- ReGa3 (space group P42/mnm), r2SCAN structure: PBEsol + Boltzmann transport with a constant mean free path (remark: not checked against measurements) orbital MR (B ⊥ I, Bλ = 100 T nm, three-axis average) 2.4 %, orbital MR (B ⊥ I, Bλ = 1000 T nm, three-axis average) 60 %, longitudinal Lorentz-force magnetoresistance Δρ/ρ0 (three-axis mean, B × mean free path = 100 T nm) 1.2 %, longitudinal Lorentz-force magnetoresistance Δρ/ρ0 (three-axis mean, B × mean free path = 1000 T nm) 20 %
- indium gallium oxide (amorphous, 3 In per 1 Ga), O atom (bonded to 3 In and 1 Ga; 3.84 Å from the defect) at interstitial H (charge -1; as a hydroxyl; nearest metals In at 2.7 Å, In at 2.7 Å, In at 2.7 Å, In at 2.8 Å and In at 2.9 Å): HSE06 on r2SCAN geometries (remark: such values missed their lab check; a learned potential made the glass; it may ionize in a larger cell; metals trap two of the electrons, and in HSE06 such forms are almost never as stable as charge +1) ¹⁷O quadrupole coupling C_Q (eQV_zz/h) -2.24 MHz
- InGaZnO₄ (space group P2/m, no. 10), P substitutional on O (P_O), Ga and Zn ordered in rows, charge -1, on the O site with 1 Zn at 1.98 Å and 3 In at 2.15 to 2.17 Å, atom: In with 5 O at 2.09 to 2.32 Å and 1 P at 2.39 Å, 2.4 Å from the defect: HSE06 ΔSCF on r2SCAN geometries (remark: such values missed their lab check, which had only other elements) In 3d core-level shift relative to the same site in the perfect crystal -0.65 eV, In 3d binding energy minus its site-averaged value in the defect-free lattice -0.62 eV
- Ru(0001), with a quarter layer of O in hcp hollows (2×2), N atom (bonded to 2 C and Si) of intact adsorbed trimethyl(pyrrolidino)silane, coverage 0.99 per nm²: r2SCAN on r2SCAN+rVV10 geometries ground-state q_Bader(N) -1.51 e, Bader charge of N with the core hole (hole charge included) -1.34 e, extra electrons in the adsorbate's Bader volumes with the core hole relative to the ground state (overestimate of charge transfer) 0.41